Simulation summary

Q: What does PBEsol give for BaFe2Se4(100) (No. 87) (11.5 Å film) (remark: doubtful: the cells may be in different spin or electronic states, so their differences needn't come from the stated change)?
A: The work function φ is 4.4 eV.

Q: What does LDA give for a slab model of the (010) surface of AlCe2Ru2 (about 10 Å thick, with Lu for the outermost Ce) (remark: doubtful: the cells may differ in a second way, such as a distortion that only some of them made, so their differences needn't come from the stated change)?
A: The work function φ is 3.3 eV.

Task: estimate the r2SCAN result for As2CuY2(11-20) (No. 194) (6.1 Å film).
Answer: work function φ 3.4 eV

Q: What does optPBE-vdW give for a slab model of the (001) surface of Bi4Sc5Se (about 15 Å thick (on the ordered crystal's own axes), with In for the outermost Bi)?
A: The work function φ is 4.6 eV.

Task: estimate the LDA result for GaIn2Mg3(010) (No. 65) (13.6 Å film).
Answer: work function φ 4.1 eV

Q: What does rev-vdW-DF2 give for the (010) surface of TaRhGe (Pnma) (3.8 Å film)?
A: The work function φ is 4.7 eV.

Task: estimate the r2SCAN result for a slab model of the (100) surface of GeLa2Pd2 (about 11 Å thick (on the ordered crystal's own axes)).
Answer: work function φ 2.6 eV

Q: What does r2SCAN give for NbSi6Ti2(001) (No. 21) (19.7 Å film)?
A: The work function φ is 3.8 eV.

Task: estimate the r2SCAN+SOC result for the (001) surface of Ti4Mo3 (C2/m) (10.4 Å film).
Answer: work function φ 3.8 eV

Q: What does r2SCAN give for Bi3OSe3(0001) (No. 176) (15.1 Å film)?
A: The work function φ is 3.4 eV.

Q: What does GAM give for a two-dimensional structure of Cl2Lu2Sn (No. 164) (2 layers)?
A: The work function φ is 3.6 eV.

Task: estimate the PBEsol result for MoNNb(11-20) (No. 156) (7.7 Å film).
Answer: work function φ 3.9 eV

Q: What does r2SCAN give for IrRhTi2(001) (No. 63) (6.4 Å film)?
A: The work function φ is 4.4 eV.

Task: estimate the BEEF-vdW result for the (10-10) surface of LuCuIn (P-62m) (6.3 Å film).
Answer: work function φ 3.6 eV

Task: estimate the vdW-DF3-opt2 result for GeNiZr(100) (No. 129) (13.3 Å film).
Answer: work function φ 4.2 eV

Q: What does r2SCAN give for a (100) film of SrAg2GaSi (about 9 Å thick (on the ordered crystal's own axes), with Pd for the outermost Ag)?
A: The work function φ is 3.6 eV.

Task: estimate the r2SCAN+SOC result for Ru2Si2Zr(100) (No. 139) (4.1 Å film).
Answer: work function φ 4.8 eV

Task: estimate the BEEF-vdW result for AuCu2InSn4(10-10) (No. 164) (11.3 Å film).
Answer: work function φ 4.3 eV

Task: estimate the HSE06 result for the (010) surface of Mg5Rh6Bi (Cmmm) (13.2 Å film).
Answer: work function φ 4.3 eV

Task: estimate the PBEsol result for the (11-20) surface of MoSiC2 (R3m) (4.6 Å film).
Answer: work function φ 4.7 eV

Q: What does r2SCAN+SOC give for Au4InMgSc2(11-20) (No. 166) (11.7 Å film)?
A: The work function φ is 4.0 eV.

Q: What does HSE06 give for Hf3Mn2Pd(110) (No. 123) (6.7 Å film)?
A: The work function φ is 4.0 eV.

Q: What does PBEsol give for a slab model of the (100) surface of Hf2In5 (about 10 Å thick, with Mg for the outermost In)?
A: The work function φ is 3.7 eV.

Task: estimate the r2SCAN+SOC result for CuPt5(110) (No. 12) (10.7 Å film).
Answer: work function φ 5.2 eV